[HSE06] α-quartz SiO2, N(O)-F(i) associate, in its lowest form at each charge (remark: not checked against measurements): relaxation volume in charge state 0 = 12.0 Å³, slope of the defect formation energy versus biaxial strain in the (001) plane (tensile positive) for charge state 0 = -48 meV/%, minimum ∂E_form/∂ε over orientations, uniaxial tension along [100] with lateral relaxation, charge state 0 = -36 meV/%, rate of change of the formation energy with uniaxial-stress tensile strain along [100], q = 0, highest value over orientations = -4 meV/%
[ωB97M-V/SMD//B3LYP-D4 with no outer waters] C5H8O2 dissolved in water, singlet, protonated at C; ligand, in any protonation state: acetylacetonate: net atomic charge of the most negative donor atom from IAO population analysis = -0.54 e
[RPBE ΔSCF on r²SCAN+rVV10 geometries] adsorbate-free (111) surface of CoSi2 with Si/Co/Si as its top three atomic layers, N atom (in C8H21N2Si; bonded to H, C and Si) of reacted SiH2(NHtBu)2 (split into C8H21N2Si (on Co and Si) and H (on Co and Si)), coverage 0.91 per nm² (remark: its lab check passed, but had no case like this; other products may be lower): N 1s core-level binding energy relative to E_F (calibrated against one experimental peak) = 397.83 eV
[r²SCAN ΔSCF on HSE06 geometries] Si2N2O/Si(001), N atom (bonded to 1 H at 1.02 Å and 2 Si at 1.74 to 1.75 Å; 4.6 Å into the amorphous Si2N2O from the interface) in a stack (remark: atoms' shifts narrowly missed their lab check; one small model of the interface): N 1s CLS vs. mean BE inside a-Si2N2O = 0.62 eV